When Ge replacing C (next to 6 Ta) in C3 Ta2 Ti1 in P-3m1 (on 1 of 12 sublattice sites) is calculated with PBEsol, the DOS within ~0.4 eV of EF is 0.308 states/eV per atom.
When the (100) surface plane of As1 Ga3 P2 in Imm2 (5.8 Å thick) is calculated with PBEsol, the mean nearest-neighbor separation is 2.356 Å, the slab thickness between the outermost nuclei is 4.462 Å and the minimum atomic pair distance r_min is 2.323 Å.
When the (11-20) surface of CsBrF6 in R-3 (8.0 Å film) is calculated with PBE, the ionisation energy is 8.31 eV.
We ran LDA on the (010) surface of GeSe2 in Fdd2 (21.6 Å film) and found that its E_vac − E_CBM is 4.52 eV.